DFT results

[HSE] 4H-SiC (P63mc), interstitial Ti, 4H polytype, charge +1, spin 3/2, about C3v symmetry, nucleus: Ti with 6 C at 2.12 to 2.34 Å and 6 Si at 2.22 to 2.47 Å, part of the defect and with the most spin: net spin on the atom (in its Voronoi cell) = 1.552 electrons, net s spin on the atom (in its PAW sphere) = 0.013 electrons, net p spin on the atom (in its PAW sphere) = 0.022 electrons, net d spin on the atom (in its PAW sphere) = 1.507 electrons